First-principles data

r²SCAN run on double perovskite barium magnesium tungstate (No. 225) finished: D_calc = 7.20 g/cm^3, signed distance to the hull of all other phases (positive above) = -54 meV atom⁻¹, E_coh = 6.09 eV per atom
r²SCAN run on Th2(CN2)N2 (No. 164) finished: D_calc = 7.70 g/cm^3, E_coh = 6.99 eV per atom
r²SCAN+rVV10 run on Li2Mg2In3P5 (No. 119) finished: D_calc = 3.59 g/cm^3, signed distance to the hull of all other phases (positive above) = 34 meV atom⁻¹, E_coh = 3.30 eV per atom
r²SCAN+D4 run on AlC2N3Te (No. 59) finished: D_calc = 2.73 g/cm^3
r²SCAN+rVV10 run on zinc phosphorus triselenide (No. 12) finished: D_calc = 4.82 g/cm^3, signed distance to the hull of all other phases (positive above) = -12 meV atom⁻¹, E_coh = 3.05 eV per atom
r²SCAN+rVV10 run on SrCd2Cl6 (No. 162) finished: D_calc = 3.59 g/cm^3, signed distance to the hull of all other phases (positive above) = 26 meV atom⁻¹, E_coh = 3.29 eV per atom
r²SCAN run on Ba2Rh5B4 (No. 69) finished: D_calc = 8.35 g/cm^3, signed distance to the hull of all other phases (positive above) = 6 meV atom⁻¹, E_coh = 5.63 eV per atom, DOS at the Fermi level = 0.44 per eV per atom
r²SCAN run on CuC4N3 (Cc) finished: D_calc = 1.54 g/cm^3, E_coh = 5.67 eV per atom
r²SCAN run on Cs2K2Ta4S11 (C2) finished: D_calc = 4.25 g/cm^3, E_coh = 4.92 eV per atom
r²SCAN run on Ca2GaSi3 (No. 160) finished: D_calc = 2.89 g/cm^3, E_coh = 3.95 eV per atom, DOS at the Fermi level = 0.22 per eV per atom
PBE run on MgAuGe (No. 216) finished: D_calc = 7.91 g/cm^3, signed distance to the hull of all other phases (positive above) = 51 meV atom⁻¹, E_coh = 3.11 eV per atom, DOS at the Fermi level = 0.35 per eV per atom
r²SCAN run on ZrO2 (P42/nmc) finished: D_calc = 6.04 g/cm^3, signed distance to the hull of all other phases (positive above) = 27 meV atom⁻¹, E_coh = 7.51 eV per atom; vs measured: density 6.1 g/cm³ (tetragonal, high-temperature form); ZrO2 (monoclinic, P21/c): cohesive energy 7.562 eV per atom (0 K)
r²SCAN+D4 run on RhTe3 (No. 12) finished: D_calc = 7.45 g/cm^3, signed distance to the hull of all other phases (positive above) = 40 meV atom⁻¹, DOS at the Fermi level = 0.36 per eV per atom
r²SCAN run on Li2BaSiS4 (No. 121) finished: D_calc = 2.90 g/cm^3, signed distance to the hull of all other phases (positive above) = -9 meV atom⁻¹, E_coh = 4.31 eV per atom
optB86b-vdW run on indium oxide iodide (No. 59) finished: D_calc = 5.83 g/cm^3, signed distance to the hull of all other phases (positive above) = 33 meV atom⁻¹
r²SCAN run on LiCu2P2 (No. 139) finished: D_calc = 4.62 g/cm^3, signed distance to the hull of all other phases (positive above) = -21 meV atom⁻¹, E_coh = 3.62 eV per atom, DOS at the Fermi level = 0.19 per eV per atom
r²SCAN run on LaAlH6 (No. 148) finished: D_calc = 3.71 g/cm^3
r²SCAN+rVV10 run on BaBiH (I4/mmm) finished: D_calc = 6.26 g/cm^3, signed distance to the hull of all other phases (positive above) = 91 meV atom⁻¹, E_coh = 3.03 eV per atom, DOS at the Fermi level = 0.24 per eV per atom
r²SCAN run on CsAgO2 (No. 63) finished: D_calc = 4.68 g/cm^3, signed distance to the hull of all other phases (positive above) = -38 meV atom⁻¹, E_coh = 3.07 eV per atom
rev-vdW-DF2 run on TaWSi4 (No. 123) finished: D_calc = 9.35 g/cm^3, signed distance to the hull of all other phases (positive above) = 32 meV atom⁻¹, DOS at the Fermi level = 0.20 per eV per atom
r²SCAN run on YbAuCd (No. 189) finished: D_calc = 11.67 g/cm^3, signed distance to the hull of all other phases (positive above) = -28 meV atom⁻¹, E_coh = 2.88 eV per atom, DOS at the Fermi level = 0.79 per eV per atom
r²SCAN run on platinic oxide (No. 12) finished: D_calc = 11.32 g/cm^3, signed distance to the hull of all other phases (positive above) = 18 meV atom⁻¹, E_coh = 4.39 eV per atom; vs measured: PtO2 (phase not stated): density 10200 kg/m³ (298 K)
PBEsol run on PdAu2O4 (Cmmm) finished: D_calc = 9.15 g/cm^3
r²SCAN run on SrTa4O11 (No. 182) finished: D_calc = 7.81 g/cm^3, signed distance to the hull of all other phases (positive above) = -15 meV atom⁻¹, E_coh = 7.28 eV per atom
r²SCAN+rVV10 run on BaBeB2O5 (No. 5) finished: D_calc = 3.96 g/cm^3, signed distance to the hull of all other phases (positive above) = 33 meV atom⁻¹, E_coh = 6.60 eV per atom
PBE run on Pd6SiTe2 (P-62m) finished: D_calc = 9.70 g/cm^3, signed distance to the hull of all other phases (positive above) = 25 meV atom⁻¹, E_coh = 3.94 eV per atom, DOS at the Fermi level = 0.32 per eV per atom
PBE run on Li3Ir (Fm-3m) finished: D_calc = 6.64 g/cm^3, signed distance to the hull of all other phases (positive above) = 170 meV atom⁻¹, E_coh = 2.99 eV per atom, DOS at the Fermi level = 0.20 per eV per atom
r²SCAN run on YPd3B (Pm-3m) finished: D_calc = 8.81 g/cm^3, signed distance to the hull of all other phases (positive above) = 150 meV atom⁻¹, E_coh = 5.15 eV per atom, DOS at the Fermi level = 0.47 per eV per atom
r²SCAN run on 2H-LiNbS2 finished: D_calc = 4.29 g/cm^3, signed distance to the hull of all other phases (positive above) = -61 meV atom⁻¹, E_coh = 4.98 eV per atom
r²SCAN run on K2NiF4-type dicalcium germanate finished: D_calc = 4.42 g/cm^3, signed distance to the hull of all other phases (positive above) = 99 meV atom⁻¹, E_coh = 5.48 eV per atom; vs measured: density 4.42 g/cm³ (K2NiF4 type, 298 K, X-ray density, X-ray powder diffraction)
optB86b-vdW run on lanthanum hydroxide oxide (No. 31) finished: D_calc = 5.45 g/cm^3; vs measured: LaO(OH) (monoclinic, P21/m): density 5360 kg/m³
r²SCAN+rVV10 run on BiSbO2I2 (No. 8) finished: D_calc = 6.94 g/cm^3, signed distance to the hull of all other phases (positive above) = 34 meV atom⁻¹, E_coh = 3.34 eV per atom